Computed values

wurtzite GaN co-doped with Mg (16.7% of cation sites) and Hf (16.7% of cation sites) ((0001) film, +2% biaxial strain, one Ga<sub>32</sub>Mg<sub>8</sub>Hf<sub>8</sub>N<sub>48</sub> SQS) was studied in r2SCAN+rVV10, where its mean Z*<sub>⊥</sub>(N), perpendicular to c equals -2.71 e and its mean Z*<sub>33</sub> of N (3 ∥ c) equals -2.92 e. Within PBE0-D3(BJ), the gas-phase reaction Al(CH3CH(CH3)O)(N(CH3)2)2 → AlH(CH3CH(CH3)O)(N(CH3)2) + CH3NCH2 (remark: the same calculation in ωB97M-V missed its lab check on main-group barriers; the saddle lies below the separated products) is found to have an activation enthalpy at 298 K (one step) of 172.0 kJ mol⁻¹ and a ΔS‡ at 298 K and 1 bar for one step of 4 J/(mol K). An N atom (bonded to 3 Si at 1.71 to 1.83 Å; 6.3 Å from the defect's centre; 5.7 Å into the amorphous Si3N4 from the interface at the metal face (0001) of Al0.25Ga0.75N) at interstitial H (charge +1; 1.5 Å into the amorphous Si3N4 from the interface at the metal face (0001) of Al0.25Ga0.75N) in a stack of Si3N4 on the polar faces of Al0.25Ga0.75N was studied in PBEsol ΔSCF on HSE06 geometries (remark: atoms' shifts narrowly missed their lab check; one small model of the interface; includes this model's interface dipole), where its N 1s BE shift (reference: mean line position inside defect-free Al<sub>0.25</sub>Ga<sub>0.75</sub>N) equals 0.39 eV, its initial-state term of the N 1s XPS chemical shift, measured from the mean peak position within the Al<sub>0.25</sub>Ga<sub>0.75</sub>N layer of the defect-free model equals -0.15 eV and its screening contribution to the N 1s core-level shift, referenced to the average inside the Al<sub>0.25</sub>Ga<sub>0.75</sub>N without the defect equals 0.54 eV. the gas-phase dissociative ionization e⁻ + RhMe2 → RhMe⁺ + CH3 + 2 e⁻ was studied in CCSD(T)//ωB97X-D3(BJ) (remark: not checked against measurements; spin-contaminated), where its reaction threshold energy from thermochemistry at 0 K equals 10.28 eV. The reaction iPrOH → C3H7O* + H* (by C-H scission; iPrOH = isopropanol) on clean Mo(110) (surface cell area 1.12 nm²) was studied in rev-vdW-DF2//r2SCAN+rVV10 (remark: not checked against measurements), where its reaction energy to the adsorbed products relative to the separated reactants (annealed surface) equals -1.56 eV. Within ωB97M-V//ωB97X-D3(BJ), the gas-phase dissociative electron attachment e⁻ + iPr-fmd → (CH3)2CHNCHNC(CH3)2 + H⁻ (parent molecule: the neutral radical of the N,N'-diisopropylformamidinato ligand) (remark: not checked against measurements) is found to have a reaction threshold energy from thermochemistry at 0 K of 0.65 eV. Within DFT (r2SCAN), a Zn atom (bonded to 4 O; 2.41 Å from the defect) at interstitial H (charge -1; as H on metal; nearest metals Zn at 1.6 Å, Zn at 1.7 Å, Zn at 2.4 Å, Zn at 2.6 Å and Zn at 3.1 Å) in amorphous ternary oxide containing indium and zinc in a mole ratio of 1 to 5 (remark: not checked against measurements; a learned potential made the glass; usually not the lowest form at this charge; without the cell's charged background, about 0.2 eV higher per unit of positive charge; with the core hole its sign may differ) is found to have a Zn 1s binding energy shift without final-state effects, relative to the Zn average in the defect-free film of 0.24 eV and an initial-state zinc 1s core-electron binding energy minus that of the same atom without the defect of 0.38 eV. gaseous IrCp(C2Me2)(CO) (name: (2-butyne)(carbonyl)(cyclopentadienyl)iridium) was studied in ωB97M-V without VV10//ωB97X-D3(BJ), where its permanent dipole moment equals 2.67 D. Within DFT-PBEsol, interstitial boron at the coincidence interface joining Si-terminated CoSi<sub>2</sub>(111) and N-terminated WC-type TaN(0001) (area per solute 0.86 nm², supercell with 7:12 surface cells, rotation angle 10.9°, in-plane strains in TaN of -2.2% and -2.2%) (remark: the same calculation in r2SCAN missed its lab check; an idealized interface, with no sites tried inside the TaN; a lower structure may exist; the clean interface may be only metastable; the conductor would break within itself first; the fracture surfaces are metastable) is found to have a Rice-Wang ΔW<sub>sep</sub> per solute, solute retained on the cleaved CoSi<sub>2</sub> surface (< 0 embrittling) of 1.05 eV. the O-site Cl dopant in amorphous InGaZnO (In/Ga/Zn = 2/3/1) (O site with bonds to Ga (1.84, 1.85 Å) and In (2.16 Å) before defect formation, ε<sub>F</sub> at the CBM, μ = ½E(Cl<sub>2</sub>) and ½E(O<sub>2</sub>)) was studied in DD-PBE0 (remark: a learned potential made the glass; not checked against measurements; one site in one model), where its ΔE<sub>f</sub> (charge +1) equals 2.72 eV. An O atom (bonded to 2 Ga and 2 Zn at 1.94 to 2.08 Å) in InGaZnO<sub>4</sub> quenched into the amorphous state at 270 K ps⁻¹ (melt-quench model no. 7, without defects) was studied in r2SCAN with semicore states (remark: such values missed their lab check; a learned potential made the glass), where its ¹⁷O QCC (C_Q) equals 2.79 MHz. Within HSE06 + a hydrogenic model with r2SCAN's band mass, a Cu-on-Sb substitution in alpha-diantimony tritelluride (remark: an unsure finite-size correction; spin-orbit coupling matters here, and is left out; less sure for a partly filled d or f shell; this method missed its lab check) is found to have a (0/−1) level relative to the valence band maximum of 0.00 eV, a (0/−1) level's depth below the conduction band minimum of 0.43 eV, a (−1/−2) level relative to the valence band maximum of 0.00 eV and a (−1/−2) level's depth below the conduction band minimum of 0.43 eV. Within RPBE//r2SCAN+rVV10, tricarbonyl(2,3-dimethylbutadiene)ruthenium adsorbed on clean Ru(0001) (surface cell area 1.01 nm²) (remark: not checked against measurements) is found to have an adsorption energy for molecular (undissociated) adsorption, negative if favorable of -0.90 eV. Within DFT (r2SCAN), t-phase HfO<sub>2</sub> (space group P42/nmc) with 6.25 cation% Si (+1% biaxial strain relative to the polar phase's (111) plane, lowest-energy orientation for this phase, one Hf<sub>30</sub>Si<sub>2</sub>O<sub>64</sub> SQS cell) (remark: the same calculation in r2SCAN+rVV10 missed its lab check; the tetragonal cell is distorted, and is tetragonal only on average) is found to have a mean static dielectric constant at fixed strain of 34.6, a clamped static out-of-plane κ for a fourfold axis about 55° to the film normal of 49.1, a smallest eigenvalue of the static ε<sub>r</sub> tensor at zero strain change of 20.7, an ε<sub>2</sub>^S (static, ε<sub>1</sub>^S ≤ ε<sub>2</sub>^S ≤ ε<sub>3</sub>^S, principal values) of 30.5 and a highest principal component of the static clamped-strain permittivity of 52.6. non-polar orthorhombic (Pbcn) Hf0.5Zr0.5O2 with Y on 6.25% of the cation sites and F on 3.12% of the anion sites (stress-free, one quasi-random Hf15Zr15Y2O62F2 cell) was studied in r2SCAN+rVV10 (remark: not checked against measurements), where its shortest pseudocubic lattice parameter equals 5.000 angstrom, its pseudocubic lattice parameter b<sub>pc</sub>, with a<sub>pc</sub> ≤ b<sub>pc</sub> ≤ c<sub>pc</sub> equals 5.204 angstrom and its length of the longest pseudocubic cell edge equals 5.658 angstrom. Within r2SCAN+rVV10, the reaction RuCpEt(CO)2 → C9H9O2Ru* + H* (by C-H scission; RuCpEt(CO)2 = dicarbonyl(cyclopentadienyl)(ethyl)ruthenium) on clean W(110) (surface cell area 1.13 nm²) (remark: not checked against measurements) is found to have a reaction energy to the adsorbed products relative to the separated reactants (annealed surface) of -5.25 eV. Within r2SCAN+rVV10//rev-vdW-DF2, the Ni(CH<sub>2</sub>CHCH<sub>2</sub>)<sub>2</sub> adsorbate on the Ni/Si-terminated NiSi(111) facet (remark: the same calculation in rev-vdW-DF2 missed its lab check) is found to have a ΔE<sub>ads</sub> (negative for stable adsorption) of -3.56 eV and an E<sub>form</sub> (ref. Ni(s), CH<sub>4</sub>(g), H<sub>2</sub>(g)) of 4.51 eV. Within r2SCAN+rVV10, a wurtzite ZnO(0001) film sandwiched between N-terminated TaN(111) electrodes under short-circuit conditions (8-cation-layer film, NaCl-type TaN coherently strained to it, single domain, atomically abrupt interfaces, polarization pointing from layer 1 to the last layer) (remark: not checked against measurements; an electrode reconstructed) is found to have an out-of-plane component of the cation–anion relative polar displacement for cation layer 7 of 0.63 angstrom and an out-of-plane component of the cation–anion relative polar displacement for cation layer 8 of 0.65 angstrom. Within harmonic transition-state theory on r2SCAN+rVV10//rev-vdW-DF2, the reaction Ti(CH3)Cl3* + Si* → Ti(CH3)Cl2* + SiCl* on Si-terminated C49-TiSi2(021) (axes a < c < b) (remark: the same calculation in rev-vdW-DF2 missed its lab check on barriers; the surface itself rearranges) is found to have a lg(k<sub>rev</sub>/s⁻¹) at 300 °C, site-normalised, unit coverages of -1.5. Within transition-state theory on r2SCAN+rVV10, one Cl2 molecule in carbon-doped oxide (SiCOH) with one CH3 for every three Si (amorphous Si<sub>30</sub>C<sub>10</sub>O<sub>55</sub>H<sub>30</sub> model) (closest guest–host pair Cl···H at 2.56 Å, in one cell's bottleneck centred 1.67 Å from the nearest atom of the glass without the guest) (remark: not checked against measurements; the glass is a bond-switching model; the top is approximate, as no saddle converged; uncertain by an order of magnitude or more; a real film may be far more permeable) is found to have a base-10 logarithm of the gas permeability of that cell in mol/(m·s·Pa) at 200 °C in the dilute limit of -14.6 and a base-10 logarithm of the gas permeability of that cell in mol/(m·s·Pa) at 400 °C in the dilute limit of -14.7. WF<sub>6</sub> on α-cristobalite SiO<sub>2</sub>(101) with 2.4 trimethylsiloxy and 2.4 OH groups per nm² (molecular adsorption, coverage 0.61 nm⁻²) was studied in r2SCAN+rVV10 (remark: one of several forms of this termination), where its Q<sub>Bader</sub>(adsorbate), net equals -0.05 e and its ΔE<sub>vac</sub> on adsorption equals 0.09 eV. Within B3LYP-D4/C-PCM, the first transition state in the aqueous cleavage of the Si-Si bond of SiHF2-SiH3 (a cluster model of silicon) by F⁻ (3 further explicit waters, etchant at 1 mol/L, associative path; at this point: Si-F forms) is found to have a Si–Si distance to the leaving group of 2.341 angstrom, a modulus of the imaginary frequency ω<sub>i</sub> of 32 cm-1, a forming Si–F bond distance of 3.032 angstrom and an entering group–reaction centre–leaving group angle of 62 °. Within r2SCAN+rVV10, wurtzite AlN co-doped with Zn (12.5% of cation sites) and Ti (12.5% of cation sites) (zero external stress, random alloy modelled by one Al<sub>36</sub>Zn<sub>6</sub>Ti<sub>6</sub>N<sub>48</sub> SQS) is found to have a mean Z*<sub>⊥</sub>(N), perpendicular to c of -2.64 e and a mean Z*<sub>33</sub> of N (3 ∥ c) of -2.82 e. The reaction SiH4(g) → SiH3* + H* (dissociative adsorption; SiH3 goes to the As atom and H to the Al atom) at two bonded surface atoms (bare Al and bare As) on bare AlAs (110) surface (cell area 1.36 nm²) was studied in HSE06-D3(BJ)//r2SCAN+rVV10 (remark: r2SCAN+rVV10 missed its lab check on barriers), where its activation energy from the adsorbed state equals 0.76 eV, its transition-state energy relative to the separated reactants equals 0.21 eV, its reverse barrier height equals 1.12 eV and its overall E<sub>a</sub> (max. rise from any state to a later state) equals 0.76 eV.